fluorinated wurtzite ZnO(10-10), with 11.9 F per nm², surface Zn atom (bonded to 3 O, and to F of the adsorbate; 2.6 Å below the adsorbate-free surface's top heavy atom) beside reacted HF (split into F (on Zn) and H (on O)), coverage 0.75 per nm² / HSE06 ΔSCF on r2SCAN+rVV10 geometries (remark: its lab check passed, but had no case like this; the surface is metastable, as it has a lower form; other products may be lower) / binding energy offset of the zinc 2p3/2 photoemission peak from the substrate's own peak: 0.07 eV
bare, distorted (100) surface of cubic TaN, Zn atom (bonded to 2 C, and to N and 2 Ta of the surface) of intact adsorbed ZnEt2, adsorbate coverage of 0.65 per nm² / PBEsol ΔSCF on r2SCAN+rVV10 geometries (remark: not checked against measurements; the thin slab distorts; the surface is metastable, as it has a lower form; the slab is probably too thin, so it may be 0.4 eV off) / work-function-corrected Zn 2p3/2 core-level shift relative to Zn bonded to 2 C in gaseous ZnEt2 (adsorbate-free surface Φ added): -2.55 eV